Calculated properties

Formula, Symmetry, Theory, Result
tetragonal sodium indium germanide NaInGe, #129, r²SCAN, ρ 4.63 g/cm^3; energy relative to competing phases 64 meV/atom; cohesive energy Ec 2.61 eV per atom; DOS(EF) 0.24 per eV per atom
tetragonal potassium lithium tin nitride K4LiSn2N3, #92, r²SCAN, ρ 2.51 g/cm^3; energy relative to competing phases 36 meV/atom; cohesive energy Ec 2.84 eV per atom
monoclinic copper hafnium oxide Cu2HfO4, #14, r²SCAN, ρ 7.87 g/cm^3; energy relative to competing phases 58 meV/atom; cohesive energy Ec 5.66 eV per atom
monoclinic copper ruthenium tungsten oxide Cu2RuWO6, #12, r²SCAN, ρ 6.43 g/cm^3; energy relative to competing phases 83 meV/atom; cohesive energy Ec 5.26 eV per atom